With DD-r2SCANH with spin-orbit coupling, we obtain for WBSe3 in R3m a theoretical band gap of 1.74 eV. With r2SCAN+U, we obtain for Fe9O10 in P-1, No. 2 a theoretical band gap of 1.17 eV. Calculations on ordered Ag2Hf0.5Ti0.5Se3 in P3, No. 143 with r2SCAN+rVV10 yield a theoretical band gap of 0.59 eV. Calculations on Co2SeSnTi2 in P-4m2, No. 115 with HSE06 yield a theoretical band gap of 1.33 eV. With HSE06, we obtain for B10C10Cu4I5LiN10 in P1, No. 1 a theoretical band gap of 0.80 eV. Calculations on wurtsalt N2ZnZr with r2SCANh yield a theoretical band gap of 3.18 eV. When CaSb2O6 (P-31m) is measured, the band gap is 3.6 eV (layered structure). Calculations on PbSb2O6-type CaSb2O6 in P-31m with DD-r2SCANH with spin-orbit coupling yield a theoretical band gap of 6.39 eV. Calculations on 3R-MoS2 in R3m with DD-r2SCANH with spin-orbit coupling yield a theoretical band gap of 1.39 eV. With DD-r2SCANH with spin-orbit coupling, we obtain for Cs2Mo3O12Ti in P321, No. 150 a theoretical band gap of 6.67 eV. With HSE06, we obtain for BeO2Zn in P4_12_12, No. 92 a theoretical band gap of 4.62 eV. Calculations on As2GeS3Zn4 in I-4m2, No. 119 with r2SCAN yield a theoretical band gap of 0.82 eV. Measurements on ZnAl2S4 (Fd-3m) find a band gap of 3.42 eV (spinel). Calculations on ZnAl2S4 in Fd-3m with G0W0 with spin-orbit coupling yield a theoretical band gap of 4.00 eV. With DD-r2SCANH with spin-orbit coupling, we obtain for orthorhombic Ba2O4Si in Pnma, No. 62 a theoretical band gap of 7.96 eV. When GaS (P63/mmc) is measured, the band gap is 2.5 eV. Calculations on 2H-GaS with HSE06+D3 yield a theoretical band gap of 2.18 eV. With HSE06, we obtain for BaS8 in C2/c, No. 15 a theoretical band gap of 2.56 eV. With r2SCAN, we obtain for AlGeTc in I4mm, No. 107 a theoretical band gap of 0.47 eV.